At the HSE06+D3 level, Hf2TiSe6 [R-3] (on the lattice of Hf2ZrSe6) shows an avg. NN distance r_NN of 2.603 Å and an average of the 6 shortest interatomic distances from the Ti site of 2.584 Å.
At the DFT (PBEsol) level, orthorhombic MnCdOS [Pmmn] (AFM ↑↓↑↓) shows an avg. NN distance r_NN of 2.293 Å.
At the r2SCAN+rVV10 level, SnCd4Se4Te [R3m] (on the lattice of SnGe4Se4Te) shows an avg. NN distance r_NN of 2.878 Å and an average of the 6 shortest interatomic distances from the Cd site of 2.885 Å.
According to DFT (PBEsol), trigonal MnSrSeO6 [P312] (in the SrMnSO6 lattice) has an avg. NN distance r_NN of 1.868 Å and an average of the 6 shortest interatomic distances from the Se site of 1.792 Å.
At the r2SCAN meta-GGA level, rhombohedral MgGaInO4 [R3m] (+1.6% (0001) biaxial strain, out-of-plane dimension fixed) shows an avg. NN distance r_NN of 2.002 Å, a shortest O–neighbor distance in the first coordination shell of 1.932 Å and a maximum distance from O to its first-shell neighbors of 2.212 Å.
At the HSE06 hybrid DFT level, orthorhombic SrS3 [Aea2] (+2.4% (001) biaxial strain, out-of-plane dimension fixed) shows an avg. NN distance r_NN of 2.309 Å, a shortest Sr–neighbor distance in the first coordination shell of 3.055 Å and a maximum distance from Sr to its first-shell neighbors of 3.588 Å.
At the r2SCAN meta-GGA level, rhombohedral Ti5Ta3 [R32] (in the Ta3W5 lattice) shows an avg. NN distance r_NN of 2.634 Å and a Ti-site bond distance averaged over the first neighbor shell of 2.951 Å.
At the HSE06+D3 level, As4SO7 [P-1] (on the lattice of P4SO7) shows an avg. NN distance r_NN of 1.747 Å and an As-site bond distance averaged over the first neighbor shell of 1.764 Å.
According to r2SCAN meta-GGA, monoclinic NiK4O4 [C2/m] (in the Rb4NiO4 lattice) has an avg. NN distance r_NN of 2.221 Å and a K-site bond distance averaged over the first neighbor shell of 2.810 Å.
According to r2SCAN+rVV10, In3B3N4P2 [P3m1] (on the lattice of Ga3B3N4P2) has an avg. NN distance r_NN of 1.753 Å and an In-site bond distance averaged over the first neighbor shell of 2.043 Å.
According to DFT (PBEsol), PtTi4Al5 [P4/m] (on the lattice of PtNi4Al5) has an avg. NN distance r_NN of 2.486 Å and an average of the 8 shortest interatomic distances from the Ti site of 2.534 Å.
At the DFT (PBEsol) level, hexagonal FeB2 [P6/mmm] (in the TaB2 lattice) shows an avg. NN distance r_NN of 1.997 Å and an average of the 12 shortest interatomic distances from the Fe site of 2.425 Å.
At the r2SCAN meta-GGA level, orthorhombic NiCoCr4B4 [Pmmm] (+2% (100) biaxial strain, out-of-plane dimension fixed) shows an avg. NN distance r_NN of 1.983 Å, a shortest Co–neighbor distance in the first coordination shell of 2.013 Å and a maximum distance from Co to its first-shell neighbors of 2.013 Å.
According to r2SCAN meta-GGA, tetragonal Cu3Ba2Se2Te2 [I4/mmm] (in the Ba2Ag3Se2Te2 lattice) has an avg. NN distance r_NN of 2.848 Å and an average of the 4 shortest interatomic distances from the Cu site of 2.759 Å.
According to DFT (PBEsol), cubic Co7W [Fm-3m] (+2% (001) biaxial strain, out-of-plane dimension fixed) has an avg. NN distance r_NN of 2.511 Å, a shortest W–neighbor distance in the first coordination shell of 2.511 Å and a maximum distance from W to its first-shell neighbors of 2.536 Å.
At the r2SCAN meta-GGA level, hexagonal TaN [P-62m] (+3% uniaxial deformation along [1-100], cell otherwise fixed) shows an avg. NN distance r_NN of 2.100 Å, a shortest Ta–neighbor distance in the first coordination shell of 2.050 Å and a maximum distance from Ta to its first-shell neighbors of 2.197 Å.
According to r2SCAN+rVV10, trigonal ordered WSe1.5Te0.5 [P3m1] (in the Ti2Se3Te lattice) has an avg. NN distance r_NN of 2.613 Å and an average of the 6 shortest interatomic distances from the W site of 2.626 Å.
According to r2SCAN+D3(BJ), HfZrSe10 [Amm2] (-3.6% biaxial strain in the (001) plane, other dimensions held) has an avg. NN distance r_NN of 2.527 Å, a shortest Hf–neighbor distance in the first coordination shell of 2.685 Å and a maximum distance from Hf to its first-shell neighbors of 2.713 Å.
At the r2SCAN meta-GGA level, tetragonal Tl6YLu [P4/mmm] (sheared by +3% between the [100] and [001] axes) shows an avg. NN distance r_NN of 3.273 Å, a shortest Lu–neighbor distance in the first coordination shell of 3.262 Å and a maximum distance from Lu to its first-shell neighbors of 3.365 Å.
At the DFT (PBEsol) level, Ti3Te2Se [R32] (on the lattice of Zr3Te2Se) shows an avg. NN distance r_NN of 2.819 Å and an average of the 6 shortest interatomic distances from the Ti site of 2.841 Å.
According to r2SCAN meta-GGA, cubic MgLi2Ge [F-43m] (in the Li2MgSi lattice) has an avg. NN distance r_NN of 2.746 Å and an average of the 8 shortest interatomic distances from the Ge site of 2.746 Å.
At the DFT (PBEsol) level, PdSnBiSb [Pm] (on the lattice of NiSnBiSb) shows an avg. NN distance r_NN of 2.769 Å and an average of the 4 shortest interatomic distances from the Pd site of 2.760 Å.
According to DFT (PBEsol), tetragonal Cu2SrO2 [I41/amd] (in the BaCu2O2 lattice) has an avg. NN distance r_NN of 1.992 Å and an average of the 6 shortest interatomic distances from the Sr site of 2.739 Å.
According to HSE06 hybrid DFT, rhombohedral CdNaF3 [R3c] (+2% uniaxial deformation along [11-20], cell otherwise fixed) has an avg. NN distance r_NN of 2.239 Å, a shortest Na–neighbor distance in the first coordination shell of 2.295 Å and a maximum distance from Na to its first-shell neighbors of 2.428 Å.